Simulation summary

Mg1 Ni1 Sc1 (space group I4mm) / r2SCAN meta-GGA / λ_dip (reflectance) 550 nm / reflectance at the dip 41 %
Ac2 H2 Se1 Te1 (space group P-3m1) / r2SCAN meta-GGA / 6d orbital population per Ac atom (occupied states) 1.9 / 5f orbital population per Ac atom (occupied states) 0.4 / occupied Ac 5f band centre relative to the VBM -1.55 eV / 1s orbital population per H atom (occupied states) 1.1 / occupied H 1s band centre relative to the VBM -1.67 eV / 5s orbital population per Te atom (occupied states) 1.6
Zr(SO4)2 (space group Pnma) / r2SCAN meta-GGA / K/μ 2.00 / longitudinal sound velocity 6.15 km/s / transverse speed of sound 3.37 km/s / Debye-averaged speed of sound 3.76 km/s / T_Debye 492 K / lower limit of lattice thermal conductivity 1.4 W/m-K
Ba1 Ga1 Ge1 Rh2 (space group I4mm) / r2SCAN meta-GGA / λ_dip (reflectance) 530 nm / reflectance at the dip 44 %
Cs3 F3 Mo2 O6 (space group P6_3/mmc) / r2SCAN meta-GGA / VB1–VB2 splitting 0.00 eV
N2 S1 Sc4 Zn1 (space group P-6m2) / r2SCAN meta-GGA / ħω_p 2.85 eV / root mean square (RMS) electron velocity on the Fermi surface 2.96 ×10⁵ m/s / product of resistivity and mean free path 20.5 ×10⁻¹⁶ Ω m² / smallest intraband plasma frequency 1.41 eV / largest principal plasma frequency 3.35 eV / resistivity scaling figure of merit ρλ for the best axis 15.7 ×10⁻¹⁶ Ω m²
CrRh12Zn3 (space group P4/mmm) / r2SCAN meta-GGA / shortest Cr–Rh bond length 2.66 angstrom / shortest Rh–Rh bond length 2.66 angstrom / shortest Rh–Zn bond length 2.68 angstrom
Ag3 Sc1 Zn2 (space group P6_3/mmc) / r2SCAN meta-GGA / hyperbolic spectral bandwidth Δ(ħω) 0.00 eV / average interband contribution to Im(ε) in the 800–2500 nm range 39
Al2 La1 Y1 (space group Amm2) / r2SCAN meta-GGA / Re εr at 633 nm wavelength 1.7 / optical dielectric constant (imaginary part, 633 nm) 16
fcc iron (space group Fm-3m) / r2SCAN meta-GGA / interband part of Im ε(ω) at a photon energy of 0.5 eV 14 / interband part of Im ε(ω) at a photon energy of 0.75 eV 18 / interband part of Im ε(ω) at a photon energy of 1 eV 18 / interband part of Im ε(ω) at a photon energy of 1.25 eV 20 / interband part of Im ε(ω) at a photon energy of 1.5 eV 19 / interband part of Im ε(ω) at a photon energy of 2 eV 16
As1 P1 U1 (space group P4/nmm) / r2SCAN meta-GGA / mean net atomic charge of U from Bader analysis 1.73 e / mean net atomic charge of As from Bader analysis -0.49 e / mean net atomic charge of P from Bader analysis -1.24 e
Fe3 Zn4 (space group P6_3/m) / r2SCAN meta-GGA / net spin moment 0.00 μ_B/atom
CuMn3Fe8O16 (space group R3m) / r²SCAN+U / transport spin polarization Pt 98 %
Ce3 N4 Y1 (space group Cmmm) / r2SCAN meta-GGA / average Bader volume of Ce 17.9 Å³ / average Bader volume of Y 13.7 Å³ / average Bader volume of N 15.0 Å³
Na2 O6 Ti1 U1 (space group R3) / r2SCAN meta-GGA / VB1–VB2 splitting 0.16 eV
ordered Ba0.5Sr0.5Pt (space group Amm2) / r2SCAN meta-GGA / ρλ along the worst axis 325 ×10⁻¹⁶ Ω m²